Computed values

Task: estimate the Boltzmann equation in PBEsol result for tetragonal Ag2MgGeTe4 (space group No. 82) (temperature: 300).
Answer: PBEsol-BTE ⟨κ_lat⟩ at 300 K 1.09 W/m-K, phonon thermal conductivity κ_ph in the direction where it is lowest, from the Boltzmann equation with the PBEsol functional at 300 K 1.07 W/m-K, PBEsol-BTE phonon thermal conductivity anisotropy factor (maximum/minimum) at T = 300 K 1.03, phonon ⟨Γ/ω⟩ at 300 K (PBEsol, BTE) 3.52 % and coherence fraction κ_C/κ_L at 300 K (PBEsol, BTE) 6.56 %

Q: What does Boltzmann equation in PBEsol give for zincblende GeSi (temperature: 300)?
A: The PBEsol-BTE ⟨κ_lat⟩ at 300 K is 113.89 W/m-K, the phonon thermal conductivity κ_ph in the direction where it is lowest, from the Boltzmann equation with the PBEsol functional at 300 K is 113.89 W/m-K, the PBEsol-BTE phonon thermal conductivity anisotropy factor (maximum/minimum) at T = 300 K is 1.00, the phonon ⟨Γ/ω⟩ at 300 K (PBEsol, BTE) is 0.18 % and the coherence fraction κ_C/κ_L at 300 K (PBEsol, BTE) is 0.24 %.

Task: estimate the Boltzmann equation in PBEsol result for orthorhombic sodium indium tin germanide NaInSn3Ge2 (space group No. 18) (temperature: 300).
Answer: PBEsol-BTE ⟨κ_lat⟩ at 300 K 1.21 W/m-K, phonon thermal conductivity κ_ph in the direction where it is lowest, from the Boltzmann equation with the PBEsol functional at 300 K 0.95 W/m-K, PBEsol-BTE phonon thermal conductivity anisotropy factor (maximum/minimum) at T = 300 K 1.57, phonon ⟨Γ/ω⟩ at 300 K (PBEsol, BTE) 3.89 % and coherence fraction κ_C/κ_L at 300 K (PBEsol, BTE) 9.81 %

Q: What does Boltzmann equation in PBEsol give for trigonal lithium magnesium aluminum fluoride LiMgAlF6 (space group No. 149) (temperature: 300)?
A: The PBEsol-BTE ⟨κ_lat⟩ at 300 K is 6.58 W/m-K, the phonon thermal conductivity κ_ph in the direction where it is lowest, from the Boltzmann equation with the PBEsol functional at 300 K is 6.48 W/m-K, the PBEsol-BTE phonon thermal conductivity anisotropy factor (maximum/minimum) at T = 300 K is 1.05, the phonon ⟨Γ/ω⟩ at 300 K (PBEsol, BTE) is 2.10 % and the coherence fraction κ_C/κ_L at 300 K (PBEsol, BTE) is 8.00 %.

Task: estimate the Boltzmann equation in PBEsol result for Sr2AgSc2Ge2VO12 (space group I41/acd) (temperature: 300).
Answer: PBEsol-BTE ⟨κ_lat⟩ at 300 K 1.30 W/m-K, phonon thermal conductivity κ_ph in the direction where it is lowest, from the Boltzmann equation with the PBEsol functional at 300 K 1.26 W/m-K, PBEsol-BTE phonon thermal conductivity anisotropy factor (maximum/minimum) at T = 300 K 1.10, phonon ⟨Γ/ω⟩ at 300 K (PBEsol, BTE) 4.36 % and coherence fraction κ_C/κ_L at 300 K (PBEsol, BTE) 56.71 %

Task: estimate the Boltzmann equation in PBEsol result for delafossite CuAlO2 (space group R-3m) (temperature: 300, grain: 20).
Answer: PBEsol-BTE ⟨κ_lat⟩ at 300 K 59.26 W/m-K, phonon thermal conductivity κ_ph in the direction where it is lowest, from the Boltzmann equation with the PBEsol functional at 300 K 53.96 W/m-K, PBEsol-BTE phonon thermal conductivity anisotropy factor (maximum/minimum) at T = 300 K 1.29, phonon ⟨Γ/ω⟩ at 300 K (PBEsol, BTE) 2.18 %, coherence fraction κ_C/κ_L at 300 K (PBEsol, BTE) 0.28 % and PBEsol mean LTC in 20 nm grains at 300 K from Boltzmann transport theory 16.20 W/m-K
Experimentally, it has a thermal conductivity of 3.5 W/(m K) (delafossite, 298 K).

Task: estimate the Boltzmann equation in PBEsol result for CuBe18BSe20 (space group P-42m) (temperature: 300).
Answer: PBEsol-BTE ⟨κ_lat⟩ at 300 K 39.09 W/m-K, phonon thermal conductivity κ_ph in the direction where it is lowest, from the Boltzmann equation with the PBEsol functional at 300 K 26.33 W/m-K, PBEsol-BTE phonon thermal conductivity anisotropy factor (maximum/minimum) at T = 300 K 1.73 and phonon ⟨Γ/ω⟩ at 300 K (PBEsol, BTE) 0.22 %

Q: What does Boltzmann equation in PBEsol give for rhombohedral gallium aluminum nitride GaAl4N5 (space group No. 160) (temperature: 300, grain: 20)?
A: The PBEsol-BTE ⟨κ_lat⟩ at 300 K is 130.05 W/m-K, the phonon thermal conductivity κ_ph in the direction where it is lowest, from the Boltzmann equation with the PBEsol functional at 300 K is 65.25 W/m-K, the PBEsol-BTE phonon thermal conductivity anisotropy factor (maximum/minimum) at T = 300 K is 2.49, the phonon ⟨Γ/ω⟩ at 300 K (PBEsol, BTE) is 0.23 %, the coherence fraction κ_C/κ_L at 300 K (PBEsol, BTE) is 0.32 % and the PBEsol mean LTC in 20 nm grains at 300 K from Boltzmann transport theory is 20.73 W/m-K.